With LAK on r2SCAN geometries, we obtain for an O atom (bonded to 1 In, 1 Ga and 1 Zn; 3.61 Å from the defect) at interstitial H (charge -1; as a hydroxyl; nearest metals Ga at 2.4 Å, Zn at 2.5 Å, In at 2.5 Å, Zn at 3.0 Å and In at 3.0 Å) in amorphous InGaZnO4 of low density (4.75 g/cm³) (remark: such values missed their lab check; a learned potential made the glass; it may ionize in a larger cell; metals trap two of the electrons, and in HSE06 such forms are almost never as stable as charge +1) a ¹⁷O QCC (C_Q) of 4.62 MHz.